DFT results

- KNa(HNO3)4(NO3)2 (P1): HSE06 calculated least direct gap 5.14 eV